Computed values

clean Ru(0001), reaction C4H7O* + H2 → butanal + H* at a full inhibitor layer of butanal (bound by butanal → C4H7O* + ½ H2; 3.8 per nm²), simulation cell cross-section 1.57 nm²; r2SCAN+rVV10 (remark: this method missed its lab check on layers' densities and losses); transition-state level, with the zero of energy at the separated reactants -0.33 eV; largest barrier from a minimum on the path itself 0.37 eV; E(adsorbed products) − E(separated reactants) -0.39 eV; ΔE_rxn (separated reactants → separated products) 0.85 eV; E(separated products) − E(separated reactants), with the surface annealed 0.67 eV; energy of desorption of the volatile product 1.23 eV
alpha-quartz silica, O self-interstitial complexed with an O self-interstitial (O_i–O_i), lowest formation energy configuration for each q; DD-r2SCAN (remark: not checked against measurements); algebraically smallest eigenvalue of Pij, the elastic dipole tensor, in the -2 charge state with EF at the valence-band edge (positive if the crystal expands) 1.2 eV; middle of the three eigenvalues of the elastic dipole P, charge state q = -2, Fermi level pinned at the VBM, P > 0 for expansion 9.2 eV; maximum eigenvalue of the elastic dipole tensor Pij for q = -2 and EF = E_VBM (positive = expansive) 14.0 eV
low-density amorphous InGaZnO4 (5.24 g/cm³), O atom (of a hydroxyl; neighbours Ga at 1.89 Å (which has 4 O), Zn at 2.02 Å (4 O); H at 0.973 Å; 0.97 Å from the defect) at interstitial H (charge +1; as a hydroxyl; nearest metals Ga at 2.4 Å, Zn at 2.5 Å, Ga at 2.7 Å, Ga at 3.4 Å and Zn at 3.5 Å); LAK with a full core hole on r2SCAN geometries (remark: such values missed their lab check; a learned potential made the glass); O K-edge XANES onset shift (same atom, with defect minus without) 1.26 eV; centre-of-gravity shift of the O K-edge absorption spectrum with respect to the same atom in the defect-free cell 0.48 eV
rhodium aluminide in Pm-3m, freestanding 1.94 nm thick membrane with (100) surface orientation, made, 13 atomic layers, symmetric Al termination; PBEsol on rescaled r2SCAN geometries; density of states at the Fermi level 0.560 states/(eV atom)
T-phase (P42/nmc) HfO2 (100) film with 5 layers of metal ions and vacuum on both sides, clean slab, indexed to a 3.6 × 3.6 × 5.2 Å bulk cell; r2SCAN+rVV10 (remark: this method missed its lab check); interlayer relaxation between cation layers 1 and 2 relative to the bulk (numbered from the surface, averaged over both faces) -24.2 %; interlayer relaxation between cation layers 2 and 3 relative to the bulk (numbered from the surface, averaged over both faces) 11.6 %
Si(111), with one Cl on each top Si atom, etch step (*Si)SiCl3 → *SiCl + SiCl2(g) (SiCl2 leaving; once the site has reacted with 2 HCl), 1.15 nm² cell; RPBE//r2SCAN+rVV10 (remark: r2SCAN+rVV10 missed its lab check on desorption; includes the strain of a crowded layer); reaction energy including product desorption -1.26 eV; E_des(product) -0.17 eV
corundum (aluminum oxide), Ge-for-Al substitution (Ge_Al), charge -2, spin 1/2, about C3 symmetry, nucleus: Al with 6 O at 1.87 to 2.06 Å, 2.94 Å from the atom with the most spin; HSE06 (remark: this charge is never the stable one; the isotropic part lacks core polarization); smallest-magnitude principal value of the ²⁷Al hyperfine tensor 34.3 MHz; aluminum-27 A-tensor principal value ranked second by magnitude 34.3 MHz; largest-magnitude principal component of A(²⁷Al) 50.1 MHz
Rh in Fm-3m, cleavage through a sheet of As on Rh sites in the (111) plane, 4.0 As per nm² or 1 per 4 primitive cells of the plane, neutral cell, cut between atomic planes 2.19 Å apart; r2SCAN (remark: not checked against measurements); rigid ΔW_sep per As atom (doped minus pure crystal) -1.28 eV; theoretical cohesive strength for rigid-block separation 28.4 GPa; relative shift of the maximum traction from the pure-crystal value -17.9 %